DFT results

Calculations on holes in Rb2Pt(CN)4 (space group Imma) with r2SCAN + SOC yield a thermopower S with 1e+18 carriers/cm³ at 900 K of 701 μV/K, a thermopower S with 1e+19 carriers/cm³ at 900 K of 502 μV/K, a thermopower S with 1e+20 carriers/cm³ at 900 K of 302 μV/K and a thermopower S with 1e+21 carriers/cm³ at 900 K of 88 μV/K.
With r2SCAN + SOC, we obtain for hole-type charge carriers in Nb₂Rh₂GaSb (space group I4̄2d) (remark: The undoped crystal's own electrons and holes change the coefficient by 10 μV/K or more up to 10¹⁸ per cm³ at 600 K and up to 10¹⁹ at 900 K, and the second set's often at heavier doping and lower temperature too. Those values, of which some even have their sign reversed, hang on the gap, and on giving electrons and holes the same relaxation time. HSE06 gives these bands a gap of 0.91 eV) a thermopower S with 1e+18 carriers/cm³ at 900 K of -115 μV/K, a thermopower S with 1e+19 carriers/cm³ at 900 K of 218 μV/K, a thermopower S with 1e+20 carriers/cm³ at 900 K of 291 μV/K and a thermopower S with 1e+21 carriers/cm³ at 900 K of 148 μV/K.
With HSE06 + SOC, we obtain for hole-type charge carriers in Sr₂Al₂GeO₇ (space group P2₁) (remark: The holes are so heavy that they may hop rather than move in bands, which the calculation assumes) a thermopower S with 1e+18 carriers/cm³ at 900 K of 813 μV/K, a thermopower S with 1e+19 carriers/cm³ at 900 K of 615 μV/K, a thermopower S with 1e+20 carriers/cm³ at 900 K of 417 μV/K and a thermopower S with 1e+21 carriers/cm³ at 900 K of 218 μV/K.
With r2SCAN + SOC, we obtain for hole-type charge carriers in CaC₆ (space group R3̄m) (remark: The undoped crystal's own electrons and holes change the coefficient by 10 μV/K or more up to 10²¹ per cm³ at 300 K, up to 10²¹ at 600 K and up to 10²¹ at 900 K, and the second set's often at heavier doping and lower temperature too. Those values, of which some even have their sign reversed, hang on the overlap, and on giving electrons and holes the same relaxation time. r2SCAN can close a real gap. HSE06 gives these bands no gap) a thermopower S with 1e+18 carriers/cm³ at 900 K of -5 μV/K, a thermopower S with 1e+19 carriers/cm³ at 900 K of -5 μV/K, a thermopower S with 1e+20 carriers/cm³ at 900 K of -5 μV/K and a thermopower S with 1e+21 carriers/cm³ at 900 K of -5 μV/K.